{"formula": "CrPtO2", "sg": "C2/m", "xc": "DFT (PBEsol)", "a-axis lattice constant [Å]": 4.833, "lattice constant b [Å]": 2.904, "unit cell dimension c [Å]": 6.304, "crystal density [g cm⁻³]": 10.80, "average nearest-neighbour interatomic distance [Å]": 1.966, "cell angle beta (conventional cell) [deg]": 104.0}